{"compound": "Mg2InNbO6", "space_group": "R3", "method": "PBEsol", "effective mass of electrons [m_e]": 1.12}
{"compound": "AlInGaBAs4", "space_group": "Pm", "method": "evGW0@r²SCAN", "computed band-gap energy [eV]": 0.97}